Calculated properties

RhCo$_{2}$Pt$_{3}$ in #123, +1% strain along [100], no Poisson relaxation by PBE → average nearest-neighbor distance ⟨d$_{NN}$⟩ 2.665 Å, shortest center-to-vertex distance in the Pt coordination polyhedron 2.649 Å, maximum first-shell bond length around platinum 2.789 Å
Hg6Si2O7 in C2/m, +1% uniaxial strain along [010], other dimensions held by PBEsol → average nearest-neighbor distance ⟨d$_{NN}$⟩ 1.839 Å, shortest center-to-vertex distance in the Si coordination polyhedron 1.626 Å, maximum first-shell bond length around silicon 1.657 Å
BiNbO4 in Pnna, +3% shear strain between [100] and [010] by PBEsol → average nearest-neighbor distance ⟨d$_{NN}$⟩ 1.949 Å, shortest center-to-vertex distance in the Bi coordination polyhedron 2.143 Å, maximum first-shell bond length around bismuth 2.322 Å
KLaZrBiO$_{6}$ in #216 by PBEsol (remark: doubtful) → average nearest-neighbor distance ⟨d$_{NN}$⟩ 2.246 Å, mean distance between the zirconium site and the 6 closest atoms 2.048 Å